Ba2MgF6 in Fm-3m, #225 | r2SCAN+rVV10 | calculated least direct gap 7.33 eV
KIO3 in R3c, #161 | DFT (r2SCAN) | calculated least direct gap 3.32 eV; vs measured: KIO3 (P1): optical gap 4.02 eV (single crystal, 298 K, optical absorption edge)
Cs2HgCl4 in Ama2, #40 | r2SCAN+rVV10 | calculated least direct gap 3.61 eV
Bi4Se3S3 in Pmn21, #31 | hybrid DFT (HSE06) | calculated least direct gap 1.71 eV